Computed values

Calculations on the displacement of H₂O from [Ru(H₂O)₆]³⁺ by C₆H₅N₃ to form [Ru(C₆H₅N₃)(H₂O)₅]³⁺ in aqueous solution (ligand, in any protonation state: benzotriazole) with ωB97M-V/SMD//B3LYP-D4 with 12 explicit outer waters (remark: this method missed its lab check; the method's mean absolute error on like measurements is 1.8 log units; a structure keeps a stray imaginary mode) yield a log10 of the binding constant at 25 °C of 5.5 and a standard Gibbs energy of reaction at 25 °C of -31.3 kJ/mol.
With r2SCAN on HSE06 geometries, we obtain for N on O's site next to interstitial H in anatase TiO2 (I41/amd) (charge +1, spin 1/2, about Cs symmetry, nucleus: O with 3 Ti at 1.93 to 1.98 Å, 3.09 Å from the atom with the most spin) (remark: this charge is never the stable one; in a test radical the isotropic part was over 25% off the all-electron value) an isotropic ¹⁷O hyperfine coupling a of -2.11 MHz and an axial ¹⁷O hyperfine coupling b (A∥ = a + 2b) of -1.61 MHz.
With ωB97M(2)//PBE0-D3(BJ), we obtain for the gas-phase reaction TeHI → Te + HI (remark: not checked against measurements; the products need a change of spin) an activation enthalpy at 298 K (one step) of 171.0 kJ/mol.
With rev-vdW-DF2//r2SCAN+rVV10, we obtain for GaMe3 adsorbed on amorphous InGaZnO4 with 6.9 OH per nm² (molecular adsorption, coverage 0.86 nm⁻²) (remark: not checked against measurements; one small patch, and a learned potential made the glass; the surface is metastable, as it has a lower form; at best metastable, as a reacted form is lower in r2SCAN+rVV10) an adsorption energy (negative if bound) of -1.05 eV.
With r2SCAN-D4//ωB97X-D3(BJ), we obtain for the gas-phase dissociative electron attachment e⁻ + CoCl2(NMe3) → CoCl2⁻ + NMe3 (remark: not checked against measurements) a thermochemical threshold energy at 0 K of -1.20 eV.
Calculations on the gas-phase dissociative ionization e⁻ + CuH(acac) → Cu(acac) + H⁺ + 2 e⁻ (acac: acetylacetonato) with ωB97M-V//ωB97X-D3(BJ) (remark: not checked against measurements) yield a thermochemical threshold energy at 0 K of 15.32 eV.
With non-spin-polarized r2SCAN+rVV10//rev-vdW-DF2 in VASP, we obtain for the reaction CNH2* → NH2* + C* on hexagonal MoSi2(10-11) (remark: the same calculation in rev-vdW-DF2 missed its lab check; these minima needn't be the lowest) a forward barrier from the local minimum just before the transition state of 1.328 eV and a reverse barrier from the local minimum just after the transition state of 1.197 eV.
With r2SCAN, we obtain for an O atom (bonded to 2 Ga and 1 Zn at 1.82 to 1.99 Å) in non-crystalline In–Ga–Zn oxide with [In]:[Ga]:[Zn] = 2:1:2 (no defects, quench #1) (remark: such values missed their lab check; a learned potential made the glass) a quadrupole coupling C_Q of ¹⁷O of 4.38 MHz and a field-gradient asymmetry η of 0.43.